DFT results

HfSiSe (P4/nmm, tetragonal), r2SCAN structure by LAK => specific Sharvin conductance, (001) plane 0.0753 ×10¹⁵ S/m², specific Sharvin conductance, (100) plane 0.304 ×10¹⁵ S/m², specific Sharvin conductance, (110) plane 0.276 ×10¹⁵ S/m², specific Sharvin conductance, (101) plane 0.288 ×10¹⁵ S/m², specific Sharvin conductance, (111) plane 0.269 ×10¹⁵ S/m²